Computed values

the gas-phase reaction Zn(SiCl3)Cl → ZnCl + SiCl3 by r2SCAN-D4//PBE0-D3(BJ) -> bond dissociation enthalpy at 298 K 277.0 kJ/mol
gas-phase reaction IrCp(CO)(NMe3) → IrCp(CO) + NMe3 by CCSD(T)//PBE0-D3(BJ) (remark: not checked against measurements; a ground state's spin is unsure) -> bond dissociation enthalpy at 298 K 180.9 kJ/mol
gas-phase reaction Si(NCO)4 → Si(NCO)3 + NCO by r2SCAN-D4//PBE0-D3(BJ) (remark: not checked against measurements) -> bond dissociation enthalpy at 298 K 490.8 kJ/mol
gas-phase reaction InBr3(C2H4) → InBr3 + C2H4 by r2SCAN-D4//PBE0-D3(BJ) (remark: this method missed its lab check) -> bond dissociation enthalpy at 298 K 48.1 kJ/mol
the gas-phase reaction AlCl3(NH2Me) → AlCl3 + MeNH2 by PBE0-D3(BJ) (remark: this method missed its lab check) -> bond dissociation enthalpy at 298 K 175.0 kJ/mol, reaction entropy at 298 K and 1 bar 155 J/(mol K)
gas-phase reaction SbMe2(NMe2) → SbMe2 + NMe2 by CCSD(T)//PBE0-D3(BJ) (remark: not checked against measurements) -> bond dissociation enthalpy at 298 K 225.6 kJ/mol
gas-phase reaction InMe(OH)2 → InMe(OH) + OH by r2SCAN-D4//PBE0-D3(BJ) (remark: not checked against measurements) -> bond dissociation enthalpy at 298 K 350.0 kJ/mol
gas-phase reaction Ti(C5Me5)(OMe)3 → Ti(C5Me5)(OMe)2 + OMe by ωB97M(2)//PBE0-D3(BJ) (remark: not checked against measurements) -> bond dissociation enthalpy at 298 K 367.5 kJ/mol
gas-phase reaction AlCl2(NHtBu) → AlCl2 + NHtBu by ωB97M(2)//PBE0-D3(BJ) (remark: not checked against measurements) -> bond dissociation enthalpy at 298 K 422.1 kJ/mol
gas-phase reaction Ga(OEt)3 → Ga(OEt)2 + OEt by ωB97M(2)//PBE0-D3(BJ) (remark: not checked against measurements) -> bond dissociation enthalpy at 298 K 373.4 kJ/mol
gas-phase reaction SiHMe(OEt)2 → SiHMe(OEt) + OEt by ωB97M-V//PBE0-D3(BJ) (remark: not checked against measurements) -> bond dissociation enthalpy at 298 K 498.2 kJ/mol, Gibbs energy of reaction at 298 K and 1 bar 439 kJ/mol, Gibbs energy of reaction at 500 K and 1 bar 397 kJ/mol, Gibbs energy of reaction at 700 K and 1 bar 355 kJ/mol
gas-phase reaction WBr5 → WBr4 + Br by ωB97M(2)//PBE0-D3(BJ) (remark: spin-orbit coupling is treated only roughly) -> bond dissociation enthalpy at 298 K 203.5 kJ/mol
gas-phase reaction Ir(iPr-amd)(chd) → Ir(chd) + iPr-amd, chd: 1,3-cyclohexadiene, iPr-amd: N,N'-diisopropylacetamidinato by PBE0-D3(BJ) (remark: not checked against measurements) -> bond dissociation enthalpy at 298 K 484.3 kJ/mol, reaction entropy at 298 K and 1 bar 214 J/(mol K)
gas-phase reaction AuMe(SMe2) → AuMe + Me2S by ωB97M(2)//PBE0-D3(BJ) (remark: this method missed its lab check) -> bond dissociation enthalpy at 298 K 139.5 kJ/mol
gas-phase reaction MoCp(allyl)(CO)2 → MoCp(CO)2 + allyl by ωB97M-V//PBE0-D3(BJ) (remark: not checked against measurements; a ground state's spin is unsure) -> bond dissociation enthalpy at 298 K 331.8 kJ/mol, Gibbs energy of reaction at 298 K and 1 bar 271 kJ/mol, Gibbs energy of reaction at 500 K and 1 bar 229 kJ/mol, Gibbs energy of reaction at 700 K and 1 bar 187 kJ/mol
gas-phase reaction GeMe3(OtBu) → GeMe3 + OtBu by r2SCAN-D4//PBE0-D3(BJ) (remark: not checked against measurements) -> bond dissociation enthalpy at 298 K 365.6 kJ/mol
gas-phase reaction La(SMe)3 → La(SMe)2 + SMe by CCSD(T)//PBE0-D3(BJ) (remark: not checked against measurements) -> bond dissociation enthalpy at 298 K 370.9 kJ/mol
gas-phase reaction ZrCl3(NEtMe) → ZrCl2(NEtMe) + Cl by ωB97M-V//PBE0-D3(BJ) (remark: not checked against measurements) -> bond dissociation enthalpy at 298 K 488.8 kJ/mol, Gibbs energy of reaction at 298 K and 1 bar 450 kJ/mol, Gibbs energy of reaction at 500 K and 1 bar 422 kJ/mol, Gibbs energy of reaction at 700 K and 1 bar 394 kJ/mol
the gas-phase reaction SeFCl → SeCl + F by ωB97M-V//PBE0-D3(BJ) -> bond dissociation enthalpy at 298 K 327.3 kJ/mol, Gibbs energy of reaction at 298 K and 1 bar 293 kJ/mol, Gibbs energy of reaction at 500 K and 1 bar 269 kJ/mol, Gibbs energy of reaction at 700 K and 1 bar 245 kJ/mol
gas-phase reaction SnCl3(NH2) → SnCl3 + NH2 by CCSD(T)//PBE0-D3(BJ) (remark: not checked against measurements) -> bond dissociation enthalpy at 298 K 302.2 kJ/mol
gas-phase reaction Nb(tBu)F4 → NbF4 + tBu by CCSD(T)//PBE0-D3(BJ) (remark: not checked against measurements) -> bond dissociation enthalpy at 298 K 209.8 kJ/mol
gas-phase reaction InMe3 → InMe2 + Me by ωB97M(2)//PBE0-D3(BJ) (remark: not checked against measurements) -> bond dissociation enthalpy at 298 K 270.3 kJ/mol
gas-phase reaction NbCl5(C2H4) → NbCl5 + C2H4 by PBE0-D3(BJ) (remark: not checked against measurements) -> bond dissociation enthalpy at 298 K 24.7 kJ/mol, reaction entropy at 298 K and 1 bar 143 J/(mol K)
gas-phase reaction ScCl2(NEt2) → ScCl2 + NEt2 by CCSD(T)//PBE0-D3(BJ) (remark: not checked against measurements) -> bond dissociation enthalpy at 298 K 395.7 kJ/mol